Simulation summary

(001) face of monoclinic HfO2, reconstructed while bare and then modified by O-to-S exchange at 8.5 per nm², recoil ejection of HfS4 from the surface, single trajectory, E_recoil = 17.59 eV, HfS4 with its bridging ligands kicked collectively along the outward normal, 2 Hf–O + 7 S–Hf bonds to the surface, Hf depth 1.38 Å below the top atom, cell area 1.06 nm², 0 K, leaving fragment = kicked atoms + ligands still attached − any lost by r²SCAN molecular dynamics → spin moment integrated in the departing fragment's atomic spheres at 173.79 fs 0.00 μ_B, spin moment integrated in the departing fragment's atomic spheres at 194.79 fs 0.00 μ_B, spin moment integrated in the departing fragment's atomic spheres at 242.64 fs 0.00 μ_B, spin moment integrated in the departing fragment's atomic spheres at 296.81 fs 0.00 μ_B